When a Bi dopant on a Sb site (Bi(Sb)) (site 1 of 2) in zirconium titanium nickel antimonide Zr2TiNi4Sb4 in I-42m (1 in 12) is calculated with optB86b-vdW (remark: doubtful: it includes the strain energy of another functional's geometry), the energy of substitution is 0.73 eV.
When Ga substituting for Al (site 2 of 4) in InAl4PAs4 in Imm2 (1 in 20) is calculated with SOGGA (remark: doubtful: it includes the strain energy of another functional's geometry), the energy of substitution is 0.16 eV.
When the (10-10) facet of gallium aluminum arsenide Ga2AlAs3 in P31m (18.0 Å film) is calculated with DFT-HSE06, the specific surface energy is 0.67 J/m².
We ran DFT-HSE06 on the (010) facet of V-Mo compound V3Mo in Cmcm (12.6 Å film) and found that its workfunction is 4.80 eV.
We ran HISS on Cr substituting for Sc in 2H-ScCuO2 in P63/mmc (25% Cr) and found that its theoretical largest energy gap near the Fermi level is 3.920 eV, its theoretical occupied-unoccupied gap is 3.920 eV, its total magnetization of the cell is 3 μ_B and its largest single-site spin moment (m_max) is 2.711 μ_B. As measured, undoped ScCuO2 (phase not stated) has an optical gap of 3.3 eV.
When Zn3Cd3S2SeTe3 in Cm is calculated with DFT-PBEsol, the me* is 0.08 m0.
We ran DFT-HSE06 on the scandium palladium silver oxide Sc3PdAg3O8 in C2/m and found that its theoretical largest energy gap near the Fermi level is 2.247 eV and its theoretical occupied-unoccupied gap is 2.247 eV.
When the Co-Ag-Al compound Co2AgAl3 in P4/mmm is calculated with PBEsol+DMFT, the largest persistent d-electron local moment in the paramagnet is 0.212 μ_B, the maximum equal-time d-shell moment is 1.321 μ_B and the mass enhancement m*/m is 1.375.
We ran EAM (force field) on the Co-Ni-Pt compound CoNiPt2 in P4/mmm and found that its V/N is 12.8 Å3/atom.
When BaAs2Te2Se6 in P-1 is calculated with HSEsol, the theoretical lowest direct band-gap energy E_dir is 1.442 eV.
We ran r2SCAN+rVV10 on an Au dopant on a Ru site (Au(Ru)) (next to 3 La and 6 Mg) in Mg-La-Ru compound MgLaRu in P31m (1 in 9) and found that its energy of substitution is -2.29 eV.
When the neutral Al vacancy (V(Al)) (site 4 of 4) in Ga2Al4N3P3 in Cm (48-atom cell) is calculated with DFT-r2SCAN (remark: doubtful: the result may have an error that comes from the set-up or the analysis), the mean radial shift ⟨Δr⟩ of the defect's first neighbours (negative if inward) is 0.375 Å.